Calculated properties

Calculations on MgRhPdZn [F-43m] with DFT-r2SCAN yield a ⟨q_Bader⟩(Mg) of 1.60 e, a ⟨q_Bader⟩(Rh) of -1.00 e, a ⟨q_Bader⟩(Pd) of -0.91 e and a ⟨q_Bader⟩(Zn) of 0.32 e.
Calculations on Nd5CuBi3 [P63/mcm] with r2SCAN+rVV10 yield a ⟨q_Bader⟩(Nd) of 1.18 e, a ⟨q_Bader⟩(Cu) of -1.10 e and a ⟨q_Bader⟩(Bi) of -1.61 e.
Calculations on La2CuGa [P4/mmm] with DFT-r2SCAN yield a ⟨q_Bader⟩(La) of 1.19 e, a ⟨q_Bader⟩(Cu) of -1.14 e and a ⟨q_Bader⟩(Ga) of -1.24 e.
With r2SCAN+rVV10, we obtain for C16H6CoN10 [P21/c] a ⟨q_Bader⟩(Co) of 1.48 e, a ⟨q_Bader⟩(C) of 0.67 e, a ⟨q_Bader⟩(N) of -1.29 e and a ⟨q_Bader⟩(H) of 0.12 e.
With DFT-r2SCAN, we obtain for Zr2Ni2Ge [P4/mbm] a ⟨q_Bader⟩(Zr) of 1.53 e, a ⟨q_Bader⟩(Ni) of -1.11 e and a ⟨q_Bader⟩(Ge) of -0.84 e.
Calculations on TlIn5S8 [Cm] with DFT-r2SCAN yield a ⟨q_Bader⟩(Tl) of 0.70 e, a ⟨q_Bader⟩(In) of 1.42 e and a ⟨q_Bader⟩(S) of -0.97 e.
With DFT-r2SCAN, we obtain for La2MgSn2 [P4/mbm] a ⟨q_Bader⟩(La) of 1.30 e, a ⟨q_Bader⟩(Mg) of 0.87 e and a ⟨q_Bader⟩(Sn) of -1.74 e.
With DFT-r2SCAN, we obtain for Tb3Si2O6Cl5 [C2/m] a ⟨q_Bader⟩(Tb) of 2.23 e, a ⟨q_Bader⟩(Si) of 3.34 e, a ⟨q_Bader⟩(O) of -1.61 e and a ⟨q_Bader⟩(Cl) of -0.74 e.
Calculations on CoPtSi4 [R-3m] with DFT-r2SCAN yield a ⟨q_Bader⟩(Co) of -1.00 e, a ⟨q_Bader⟩(Pt) of -2.09 e and a ⟨q_Bader⟩(Si) of 0.77 e.
With r2SCAN+U, we obtain for RbMnCmWO6 [P21] a ⟨q_Bader⟩(Rb) of 0.87 e, a ⟨q_Bader⟩(Mn) of 1.52 e, a ⟨q_Bader⟩(Cm) of 2.14 e, a ⟨q_Bader⟩(W) of 3.14 e and a ⟨q_Bader⟩(O) of -1.28 e.
With r2SCAN+U+rVV10, we obtain for Na6MnBr6Cl2 [Fm-3m] a ⟨q_Bader⟩(Na) of 0.87 e, a ⟨q_Bader⟩(Mn) of 1.36 e, a ⟨q_Bader⟩(Br) of -0.80 e and a ⟨q_Bader⟩(Cl) of -0.89 e.
Calculations on Ba5Ru2O9(O2) [C2/c] with DFT-r2SCAN yield a ⟨q_Bader⟩(Ba) of 1.60 e, a ⟨q_Bader⟩(Ru) of 2.02 e and a ⟨q_Bader⟩(O) of -1.09 e.
With DFT-r2SCAN, we obtain for HfTiZn [I4mm] a ⟨q_Bader⟩(Hf) of 0.27 e, a ⟨q_Bader⟩(Ti) of 0.88 e and a ⟨q_Bader⟩(Zn) of -1.14 e.
With DFT-r2SCAN, we obtain for W2FeNi6 [C2/m] a ⟨q_Bader⟩(W) of 0.67 e, a ⟨q_Bader⟩(Fe) of 0.08 e and a ⟨q_Bader⟩(Ni) of -0.24 e.
Calculations on Ag2MoO4 (silver molybdate) [Cm] with DFT-r2SCAN yield a ⟨q_Bader⟩(Ag) of 0.71 e, a ⟨q_Bader⟩(Mo) of 2.73 e and a ⟨q_Bader⟩(O) of -1.04 e.
With DFT-r2SCAN, we obtain for Nb4MoSn2Si [I4/mcm] a ⟨q_Bader⟩(Nb) of 0.72 e, a ⟨q_Bader⟩(Mo) of 0.00 e, a ⟨q_Bader⟩(Sn) of -0.87 e and a ⟨q_Bader⟩(Si) of -1.13 e.
Calculations on Rb6US6 [R-3] with r2SCAN+rVV10 yield a ⟨q_Bader⟩(Rb) of 0.79 e, a ⟨q_Bader⟩(U) of 2.24 e and a ⟨q_Bader⟩(S) of -1.17 e.
Calculations on t-hafnia with DFT-r2SCAN yield a ⟨q_Bader⟩(Hf) of 2.74 e and a ⟨q_Bader⟩(O) of -1.37 e.
Calculations on Y5Sb3 [P63/mcm] with r2SCAN+rVV10 yield a ⟨q_Bader⟩(Y) of 1.27 e and a ⟨q_Bader⟩(Sb) of -2.11 e.
Calculations on Mg2MnRhAs2 [Ibam] with DFT-r2SCAN yield a ⟨q_Bader⟩(Mg) of 1.62 e, a ⟨q_Bader⟩(Mn) of 0.58 e, a ⟨q_Bader⟩(Rh) of -0.85 e and a ⟨q_Bader⟩(As) of -1.48 e.
With r2SCAN+rVV10, we obtain for Rb2ZrBr4F2 [C2/m] a ⟨q_Bader⟩(Rb) of 0.87 e, a ⟨q_Bader⟩(Zr) of 2.51 e, a ⟨q_Bader⟩(Br) of -0.68 e and a ⟨q_Bader⟩(F) of -0.76 e.
With DFT-r2SCAN, we obtain for GdBe13 [Fm-3c] a ⟨q_Bader⟩(Gd) of 1.45 e and a ⟨q_Bader⟩(Be) of -0.11 e.
Calculations on Ti3CrIr2 [Cmmm] with DFT-r2SCAN yield a ⟨q_Bader⟩(Ti) of 1.38 e, a ⟨q_Bader⟩(Cr) of -0.48 e and a ⟨q_Bader⟩(Ir) of -1.82 e.
With DFT-r2SCAN, we obtain for Ti4Cu2O [Fd-3m] a ⟨q_Bader⟩(Ti) of 1.12 e, a ⟨q_Bader⟩(Cu) of -1.49 e and a ⟨q_Bader⟩(O) of -1.48 e.